DFT results

Within DFT (r2SCAN), Mg2Pd5Zn5 [C2/m] is found to have a calculated bandgap of 0.00 eV. Within DFT (r2SCAN), SrYMnS4 [P-1] is found to have an average Sr Bader charge of 1.55 e, an average Y Bader charge of 2.03 e, an average Mn Bader charge of 1.26 e and an average S Bader charge of -1.21 e. BaLa2Sc2O7 [P42/mnm] was studied in DFT (r2SCAN), where its Sc 3d orbital occupancy per atom equals 1.2, its centre of gravity of the occupied Sc 3d states with respect to the top of the valence band equals -2.05 eV, its O 2p orbital occupancy per atom equals 5.0 and its centre of gravity of the occupied O 2p states with respect to the top of the valence band equals -1.43 eV. SrCaPt [Pnma] was studied in DFT (r2SCAN), where its second-order elastic constant C11 equals 68.7 GPa, its second-order elastic constant C12 equals 33.0 GPa, its second-order elastic constant C13 equals 29.4 GPa, its second-order elastic constant C22 equals 61.7 GPa, its second-order elastic constant C23 equals 39.7 GPa and its second-order elastic constant C33 equals 68.5 GPa. Within DFT (r2SCAN), Sr2LaAg3 [Cmmm] is found to have a reflectivity (450 nm) of 45 %, a reflectivity (550 nm) of 40 %, a reflectivity (633 nm) of 49 % and a reflectivity (650 nm) of 49 %. In2CrTe4 [P-3m1] was studied in r2SCAN+rVV10, where its Cr atomic magnetic moment μ(Cr) equals 3.73 μ_B. The 99Ru nuclear gamma resonance (NGR) spectrum of YMnRuP2 [I-4m2] was studied in DFT (r2SCAN), where its ruthenium isomer shift referenced to metallic ruthenium equals -0.46 mm/s, its Mössbauer quadrupole coupling of ruthenium equals 0.28 mm/s, its zz component of the Ru electric-field-gradient tensor in its principal axis system equals 3.63 ×10²¹ V/m² and its electric field gradient asymmetry η at the ruthenium nucleus equals 0.11. Rb4PdSbCl12 [P4/mmm] was studied in r2SCAN+rVV10, where its magnetisation μ0M equals 0.017 T and its spin polarization ratio at the Fermi level equals 20 %. Ni14AlSb [P4/mmm] was studied in DFT (r2SCAN), where its Sb 5p orbital occupancy per atom equals 3.5 and its occupied Sb 5p band centre relative to EF equals -5.61 eV. Within DFT (r2SCAN), Ca2Ni4SnSb3 [P-4m2] is found to have a Sb 5s orbital occupancy per atom of 1.7, an occupied Sb 5s band centre relative to EF of -10.10 eV, a Sb 5p orbital occupancy per atom of 4.0 and an occupied Sb 5p band centre relative to EF of -3.68 eV. LaY4S5 [Immm] was studied in DFT (r2SCAN), where its La 5d orbital occupancy per atom equals 2.3, its La 4f orbital occupancy per atom equals 0.2, its occupied La 4f band centre relative to EF equals -2.52 eV, its Y 4d orbital occupancy per atom equals 2.1, its S 3p orbital occupancy per atom equals 4.6 and its occupied S 3p band centre relative to EF equals -5.38 eV. MgMnWO6 [P42nm] was studied in r2SCAN+U shifted to the HSE06 gap, where its refractive index n (λ → ∞) equals 2.42, its ion-clamped dielectric constant equals 5.85, its index of refraction at 589 nm equals 2.57, its long-wavelength birefringence equals 0.093, its birefringence (λ = 589 nm) equals 0.094 and its absorption threshold for vertical transitions at α = 1 μm⁻¹ equals 3.05 eV. BaTiSi3O9 [P-6c2] was studied in r2SCAN shifted to the HSE06 gap, where its refractive index n (λ → ∞) equals 1.73, its ion-clamped dielectric constant equals 2.99, its index of refraction at 589 nm equals 1.76, its long-wavelength birefringence equals 0.018, its birefringence (λ = 589 nm) equals 0.022 and its νd equals 39. Measurements on it find a refractive index of 1.76 (benitoite, at 589 nm, single listed value) and a size of the birefringence of 0.047 (benitoite, single crystal, natural gem). Within r2SCAN+U, KCr5O8 [C2/m] is found to have an average K Bader charge of 0.88 e, an average Cr Bader charge of 1.82 e and an average O Bader charge of -1.25 e. Sr2In3Ga4Al [P-4m2] was studied in DFT (r2SCAN), where its In 5s orbital occupancy per atom equals 1.0, its occupied In 5s band centre relative to EF equals -6.31 eV, its In 5p orbital occupancy per atom equals 2.3, its occupied In 5p band centre relative to EF equals -3.45 eV, its Ga 4s orbital occupancy per atom equals 1.1 and its occupied Ga 4s band centre relative to EF equals -6.55 eV. PbBi2Fe2TiO9 [Cmm2] was studied in r2SCAN+U, where its conduction-band density-of-states effective mass equals 0.72 mₑ, its conduction band effective density of states Nc at room temperature equals 1.5e+19 cm^-3, its CB1–CB2 separation within the CBM spin channel equals 0.13 eV, its hole effective mass equals 0.84 mₑ, its hole DOS mass mdh equals 1.5 mₑ and its effective density of states for holes at room temperature equals 4.7e+19 cm^-3. CdC4N2H4Cl2 [C2/m] was studied in hybrid DFT (HSE06), where its calculated smallest direct gap equals 4.13 eV and its calculated electronic band gap Eg with SOC included equals 3.85 eV. Within DFT (r2SCAN), Fe2Co2Pt3 [Cmmm] is found to have a zz component of the Fe electric-field-gradient tensor in its principal axis system of 2.87 ×10²¹ V/m², an electric field gradient asymmetry η at the iron nucleus of 0.07, a zz component of the Co electric-field-gradient tensor in its principal axis system of 5.68 ×10²¹ V/m², an electric field gradient asymmetry η at the cobalt nucleus of 0.20, a Co quadrupolar coupling magnitude of 57.6 MHz and a frequency of the uppermost Co NQR line of 12.3 MHz. Within r2SCAN+rVV10, Ba2MnGaSe5 [Cmc21] is found to have a distance between the nearest gallium and selenium atoms of 2.35 Å, a distance between the nearest manganese and selenium atoms of 2.48 Å and a distance between the nearest barium and selenium atoms of 3.20 Å. Within DFT (r2SCAN), LiGa(SO4)2 [C2/m] is found to have a b-axis hole mass mh,b of 1.4 mₑ, a hole effective mass mh* at 19° to the [101] axis of 2.1 mₑ and a hole effective mass mh* at 10° to the [10−1] axis of 4.6 mₑ. Within DFT (r2SCAN), HfPd7Ga2 [I4/mmm] is found to have a Hf 5d orbital occupancy per atom of 2.7, an occupied Hf 5d band centre relative to EF of -3.42 eV, a Pd 4d orbital occupancy per atom of 9.3, an occupied Pd 4d band centre relative to EF of -3.33 eV, a Ga 4s orbital occupancy per atom of 1.2 and an occupied Ga 4s band centre relative to EF of -7.21 eV. Within DFT (r2SCAN), La2Ir4AuSb3 [P-4m2] is found to have an ε1 at 633 nm of 5.8 and an imaginary part of the relative permittivity at 633 nm of 16. C11H12O5 [P-1] was studied in r2SCAN+rVV10 shifted to the HSE06 gap, where its refractive index n (λ → ∞) equals 1.62, its ion-clamped dielectric constant equals 2.63, its index of refraction at 589 nm equals 1.64, its long-wavelength birefringence equals 0.082, its birefringence (λ = 589 nm) equals 0.086 and its νd equals 63. Within r2SCAN+rVV10, Si2SeS3 [Cm] is found to have a conduction-band density-of-states effective mass of 1.5 mₑ, a conduction band effective density of states Nc at room temperature of 4.7e+19 cm^-3, an energy distance from the lowest conduction band to the next of 1.06 eV, a hole effective mass of 1.8 mₑ, a hole DOS mass mdh of 3.2 mₑ and an effective density of states for holes at room temperature of 1.4e+20 cm^-3.